Simulation summary

| Compound | System | Theory | Remark | ¹⁷O QCC (C_Q) [MHz] | Quadrupole asymmetry parameter η |
|---|---|---|---|---|---|
| amorphous InGaZnO4 with a low mass density of 5.53 g cm⁻³ | O atom (bonded to 2 Ga and 1 Zn; 3.18 Å from the defect) at interstitial H (charge +1; as a hydroxyl; nearest metals Ga at 2.4 Å, Ga at 2.6 Å, Zn at 2.6 Å, Zn at 2.9 Å and Ga at 3.0 Å) | r²SCAN | such values missed their lab check; a learned potential made the glass | 5.47 | 0.51 |